Q: What does RPBE give for Al on Ge's site in diamond-cubic Ge in Fd-3m (at the measured lattice, charge -1, Td symmetry)?
A: The ⟨d(Al–Ge)⟩ (defect Al, 4 neighbors, 64-site cell, 1 k-point) is 2.431 Å.